DFT results

The reaction Ge-O + CH3OH → Ge-OCH3 + H-O of one molecule with one Ge-O bond in non-crystalline GeO₂ (pre-reaction complex at one 1.77 Å bond chosen for a low-energy transition state, attacked Ge bonded to 4 O, leaving O bonded to 2 Ge, Ge–O–Ge angle 124°) was studied in r²SCAN+rVV10 (remark: a learned potential made the glass; other bonds change too), where its distance between the attacked Ge and the leaving O equals 1.77 Å, its d(Ge–O) between the attacked atom and the O from the molecule equals 4.78 Å, its interatomic distance between the reacting molecule's O and the migrating H equals 0.99 Å and its distance between the leaving-group oxygen and the transferring hydrogen equals 4.48 Å.